First-principles data

Calculations on the reaction Ir(MeCp)(cod)* → Ir(MeCp)* + cod* on Ir(100) (cod: 1,5-cyclooctadiene) with r2SCAN+rVV10//rev-vdW-DF2 (remark: the same calculation in rev-vdW-DF2 missed its lab check; the path may rise further; only an estimate, as no saddle converged) yield an activation energy from the adsorbed reactant of 1.54 eV and an E_TS relative to the gas-phase reactant of -0.57 eV.
With r2SCAN+rVV10//rev-vdW-DF2, we obtain for the reaction Rh(EtCp)(cod)* → Rh(cyclo[CH2CH2CHCHCH2CHCHCH])(EtCp)* + H* on Rh(111) precovered with 5.7 CO per nm² (1.57 nm² cell, cod: 1,5-cyclooctadiene) (remark: the same calculation in rev-vdW-DF2 missed its lab check on clean surfaces' barriers; the barrier may be too high, as the path starts above the reactants' lowest state; the slab's lower magnetic state isn't used) an activation energy from the adsorbed reactant of 0.98 eV and an E_TS(covered) − E_TS(clean), both relative to the gas phase of -0.82 eV.
With RPBE//rev-vdW-DF2, we obtain for the elementary step AlCl₂I* → AlClI* + Cl* on the Al/Cu-terminated η2-CuAl(001) surface, with cell axes ordered b < c < a (remark: the saddle is mainly another motion than the bond's breaking) an activation energy from the adsorbed reactant of 0.43 eV and an E_TS relative to the gas-phase reactant of -0.96 eV.
Calculations on the reaction HCl* → Cl* + H* on Mo(321) precovered with 7.2 Cl per nm² (1.11 nm² cell) with optB88-vdW//rev-vdW-DF2 (remark: the same calculation in rev-vdW-DF2 missed its lab check on clean surfaces' barriers; the saddle has no imaginary mode on a rigid slab; the saddle is mainly another motion than the bond's breaking) yield an activation energy from the adsorbed reactant of 0.02 eV and a reverse E_a relative to isolated adsorbed products of 1.95 eV.
Calculations on the reaction Ru(acac)3* → Ru(CH3C(O)CHC(CH2)O)(acac)2* + H* on Ru(10-15) precovered with 5.9 NH per nm² (1.69 nm² cell, acac: acetylacetonate) with RPBE//rev-vdW-DF2 (remark: the layer rearranges into a higher form than its reference, and a lower one may exist; the search may have missed a lower arrangement of the layer; the reactant is unbound in this method, so this means little) yield an activation energy from the adsorbed reactant of 0.80 eV.
With rev-vdW-DF2, we obtain for acac(ads) → CH₃CCHC(CH₃)O(ads) + O(ads) on CoSi₂(110) with mixed Co/Si termination (acac: acetylacetonate) (remark: this method missed its lab check) an activation energy from the adsorbed reactant of 0.56 eV.
Calculations on the reaction Al(C2H5)(EtCp)* → Al(EtCp)* + C2H5* on Al/Ru-terminated RuAl(110) with optB88-vdW//rev-vdW-DF2 (remark: the same calculation in rev-vdW-DF2 missed its lab check; an adsorbate's ring lies on the surface, and has nearly left its metal) yield an activation energy from the adsorbed reactant of 0.57 eV.
Calculations on the reaction Ni(dmap)2* → Ni(dmap)* + dmap* on Ni/Si-terminated NiSi(111) precovered with 13.0 Si per nm² (1.54 nm² cell, dmap: 1-dimethylamino-2-propoxide) with r2SCAN+rVV10//rev-vdW-DF2 (remark: the same calculation in rev-vdW-DF2 missed its lab check on clean surfaces' barriers; the search may have missed a lower arrangement of the layer) yield an activation energy from the adsorbed reactant of 0.18 eV and an E_TS relative to the gas-phase reactant of -1.71 eV.
With optB88-vdW//rev-vdW-DF2, we obtain for the reaction cyclo[C(CH)CCHCHCH]* → cyclo[C(CH)CCCHCH]* + H* on Al-terminated Ni2Al3(10-11) (remark: the same calculation in rev-vdW-DF2 missed its lab check) an activation energy from the adsorbed reactant of 1.28 eV.
Calculations on the reaction SiCl4* → SiCl3* + Cl* on Si-terminated tetragonal MoSi2(112) precovered with 1.8 C6H6 per nm² (1.65 nm² cell) with rev-vdW-DF2 (remark: this method missed its lab check on clean surfaces' barriers) yield an activation energy from the adsorbed reactant of 0.66 eV and an E_TS relative to the gas-phase reactant of 0.11 eV.
Calculations on the reaction Ni(dmap)* → Ni* + dmap* on Al/Ni-terminated NiAl(110) precovered with 5.3 Al(CH3) per nm² (0.94 nm² cell, dmap: 1-dimethylamino-2-propoxide) with r2SCAN+rVV10//rev-vdW-DF2 (remark: the same calculation in rev-vdW-DF2 missed its lab check on clean surfaces' barriers; the saddle has no imaginary mode on a rigid slab; a lower path may have been missed; DFT didn't follow the whole path) yield an activation energy from the adsorbed reactant of 0.57 eV.
Calculations on the reaction HfH(cyclo[CCHCHCHCH])(Cp)* → HfH(cyclo[CCHCHCHCH])* + (Cp)* on Hf/N-terminated HfN(100) with RPBE//rev-vdW-DF2 yield an activation energy from the adsorbed reactant of 1.06 eV.